Calculated properties

## wurtzite MgTe, relaxed from Cmc2_1
GW (G0W0 from LDA) results
calculated minimum direct band gap: 3.580 eV
measured: band gap = 3.49 eV (β, wurtzite, direct)